Calculated properties

Formula  Space group  Functional  Result
AcCoO6Rh  P312  r²SCAN+U  net spin moment 0.0 Bohr magnetons per atom
Li8Mn2O11Pa2  P1  r²SCAN+U  [110] hole mass 2.8 m₀; hole effective mass along a direction 6° from [1−10] 15 m₀
S2SbY4  Cmcm  DFT (r2SCAN)  electron occupation of the 3p subshell per sulfur atom 4.6; centroid of the occupied S 3p PDOS (EF = 0) -5.39 eV
As2GeRb2  Ibam  r²SCAN+rVV10  computed VBM–CBM gap 1.1 eV
CsKMoO4  P21/m  hybrid DFT (HSE06)  computed VBM–CBM gap 6.2 eV
AlBaH4I  C2/m  DFT (r2SCAN)  formation energy -0.7 eV/atom
Ba3MgO9TiW  P6_3mc  DFT (r2SCAN)  ratio of bulk to shear moduli (K/G) 1.85; longitudinal wave speed cL 5.62 km s⁻¹; transverse acoustic velocity 3.15 km s⁻¹; average sound velocity 3.50 km s⁻¹; Debye temperature 435 K; minimum phonon thermal conductivity 1.2 W/(m K)
Y2RhAl4Ge2  I4/mmm  DFT (r2SCAN)  unscreened intraband plasma energy 3.23 eV; minimum unscreened ħω_p over polarizations 2.03 eV; lowest plasmon energy 15.93 eV; percentage of solar radiation absorbed by an opaque slab 51 %; T_vis of a 10 nm film 29 %; width of the photon-energy range with hyperbolic dispersion 0.12 eV
Ag6F14Zn3  P3  r²SCAN shifted to the HSE06 gap  direct absorption onset at α = 10 μm⁻¹ 0.86 eV; ideal solar cell efficiency η (thickness L = 0.5 μm, direct absorption) 23.7 %
Cs2F6PdTl  Fm-3m  DFT (r2SCAN)  formation energy -2.3 eV/atom
barium monoferrite  Cmc2_1  r²SCAN+U  bulk modulus 74 GPa
Y3ZnGa2  P-3m1  DFT (r2SCAN)  absorption cross section per unit volume of a small sphere in water from 400 to 700 nm 12 μm²/μm³; absorption cross section per unit volume of a small sphere in water from 700 to 1350 nm 3.2 μm²/μm³